Calculated properties

(101) surface of α-cristobalite SiO$_2$ bearing 2.4 trimethylsiloxy and 2.4 OH groups per square nanometer, O atom (in O3; bonded to O, and to Si of the surface) of reacted O3 (turned into CH3O3 (with CH3 from the slab, on Si)), coverage = 0.61/nm2
functional: r2SCAN ΔSCF on r2SCAN+rVV10 geometries
remark: its lab check passed, but had no case like this; one of several forms of this termination; other products may be lower; less sure, as electrons probably drifted into a level that the hole pulls down
core-level O 1s binding energy (from the vacuum level of the adsorbate-free surface, calibrated to one measured line): 537.68 eV
core-level O 1s binding-energy shift (relative to the substrate's own line): 0.42 eV
final-state (screening) part of the O 1s shift (relative to the substrate's own line): -0.60 eV

TiN(001)/m-ZrO$_2$(010)/TiN(001) (+5.5 O/nm²), O atom (bonded to 1 Ti at 1.77 Å and 1 Zr at 1.99 Å with an angle of 143°; 3.9 Å from the defect's centre; 1.8 Å into the monoclinic ZrO2(010) from the electrode's outer plane) at Al on Zr's site (3.4 Å into the monoclinic ZrO2(010) from the electrode's outer plane) in a stack
functional: LAK ΔSCF on r2SCAN geometries
remark: atoms' shifts narrowly missed their lab check; one small model of the interface; includes a wider rearrangement of the stack; atoms move off their sites; the oxide's binding energies are probably too high
core-level O 1s binding energy (from the Fermi level, calibrated to one measured line): 529.63 eV

clean ($\bar{1}$11)-oriented monoclinic HfO$_2$ surface, O atom (bonded to H and C, and to Hf of the surface; donating an H bond to O) of intact adsorbed MeOH, coverage = 0.76/nm2
functional: r2SCAN ΔSCF on r2SCAN+rVV10 geometries
remark: its lab check passed, but had no case like this
core-level O 1s binding energy (from the vacuum level of the adsorbate-free surface, calibrated to one measured line): 537.89 eV
core-level O 1s binding-energy shift (relative to the substrate's own line): 2.40 eV
initial-state part of the O 1s shift (relative to the substrate's own line): 1.11 eV
final-state (screening) part of the O 1s shift (relative to the substrate's own line): 1.29 eV

Ru(0001) with a quarter monolayer of atomic oxygen adsorbed at hcp hollows in a (2×2) arrangement, O atom (bonded to 3 Ru of the surface) of adsorbed atomic O, coverage = 0.99/nm2
functional: PBEsol ΔSCF on r2SCAN+rVV10 geometries
remark: a bond of the surface opens
core-level O 1s binding energy (from the Fermi level, calibrated to one measured line): 530.40 eV